{"formula": "CaHI", "sg": "P4/nmm, #129", "xc": "r²SCAN+rVV10", "basal-plane hole effective mass [m0]": 2.2, "effective mass of holes in the c direction [m0]": 0.32}
{"formula": "LaCrIrO6", "sg": "P-31c, #163", "xc": "r²SCAN+U", "basal-plane hole effective mass [m0]": 1.5, "effective mass of holes in the c direction [m0]": 5.6}
{"formula": "TlY(SO4)2", "sg": "C2/m", "xc": "r²SCAN", "hole mass along an axis tilted 6° from [10−1] [m0]": 3.4, "b-axis hole mass m_h,b [m0]": 6.3, "hole mass along an axis tilted 3° from [101] [m0]": 8.9}
{"formula": "Rb3Ca2Br7", "sg": "I4/mmm, #139", "xc": "r²SCAN+rVV10", "basal-plane hole effective mass [m0]": 3.7, "effective mass of holes in the c direction [m0]": 3.2}
{"formula": "PrHI2", "sg": "R3m", "xc": "r²SCAN+rVV10", "basal-plane hole effective mass [m0]": 1.2, "effective mass of holes in the c direction [m0]": 0.98}
{"formula": "AgAuSe", "sg": "Cmcm, #63", "xc": "r²SCAN", "effective mass of holes in the a direction [m0]": 0.27, "b-axis hole mass m_h,b [m0]": 1.3, "effective mass of holes in the c direction [m0]": 1.9}
{"formula": "Ta4Pt5Ge5", "sg": "I-4, #82", "xc": "r²SCAN", "basal-plane hole effective mass [m0]": 6.7, "effective mass of holes in the c direction [m0]": 0.68}
{"formula": "NASICON-type MnTi4(PO4)6", "xc": "r²SCAN+U", "basal-plane hole effective mass [m0]": 8.0, "effective mass of holes in the c direction [m0]": 2.5}
{"formula": "C16H13N3O", "sg": "Pc, #7", "xc": "r²SCAN+rVV10", "hole mass along an axis tilted 16° from [10−1] [m0]": 8.8, "b-axis hole mass m_h,b [m0]": 12, "m* of holes at 22° from the normal to (001) [m0]": 35}
{"formula": "Ca3BiP", "sg": "C2/c, #15", "xc": "r²SCAN+rVV10", "[10−1] hole mass [m0]": 0.62, "b-axis hole mass m_h,b [m0]": 0.67, "hole mass along an axis tilted 2° from [101] [m0]": 1.5}
{"formula": "Cu2SiTe3", "sg": "Fdd2, #43", "xc": "r²SCAN+rVV10", "effective mass of holes in the a direction [m0]": 0.32, "effective mass of holes in the c direction [m0]": 0.34, "b-axis hole mass m_h,b [m0]": 0.64}
{"formula": "In2Se3", "sg": "C2/m, #12", "xc": "r²SCAN+rVV10", "hole mass along an axis tilted 3° from [10−1] [m0]": 0.38, "hole mass along an axis tilted 17° from [101] [m0]": 1.7, "b-axis hole mass m_h,b [m0]": 2.8}